* melt-quenched amorphous InGaZnO₄ (quench rate 270 K/ps), O atom (bonded to 1 In, 1 Ga and 1 Zn; 2.55 Å from the defect) at interstitial H (charge -1; as H on metal; nearest metals Ga at 1.6 Å, Zn at 2.3 Å, Zn at 2.5 Å, In at 3.1 Å and Ga at 3.1 Å): LAK on r²SCAN geometries (remark: such values missed their lab check; a learned potential made the glass; usually not the lowest form at this charge; the sign means little, as η is near 1) NQCC C_Q for ¹⁷O -3.46 MHz
* trimethylsilylated α-cristobalite SiO₂(101) (2.4 OSiMe3/nm², 2.4 OH/nm²), surface C atom (bonded to 3 H, and to C of the adsorbate; 1.2 Å below the adsorbate-free surface's top heavy atom) beside reacted CF3COOH (turned into C3H4F3O2 (with CH3 from the slab, on Si)), 0.61 nm⁻² coverage: r²SCAN ΔSCF on r²SCAN+rVV10 geometries (remark: its lab check passed, but had no case like this; one of several forms of this termination; other products may be lower) C 1s XPS peak position on a binding-energy scale zeroed at the adsorbate-free surface's vacuum level and calibrated with one measured line 289.63 eV